First-principles data

compound; case; method; remark; O 1s binding energy shift in the initial-state approximation, relative to the O mean in the pristine film [eV]; defect-induced initial-state shift in the O 1s binding energy of the same atom [eV]
amorphous InGaZnO4 of low density (5.24 g/cm³); "O atom (bonded to 1 In and 2 Ga; 2.53 Å from the defect) at interstitial H (charge -1; as H on metal; nearest metals In at 1.9 Å, In at 2.1 Å, Ga at 3.1 Å, Ga at 3.1 Å and Zn at 3.4 Å)"; r²SCAN; "not checked against measurements; a learned potential made the glass; usually not the lowest form at this charge; without the cell's charged background, about 0.2 eV higher per unit of positive charge; with the core hole its sign may differ"; -0.02; -0.18